Computed values

1. LiAgAlInS4 in I-4, +1.5% shear, axes [001] and [100]: evGW0@r²SCAN computed electronic band gap 3.41 eV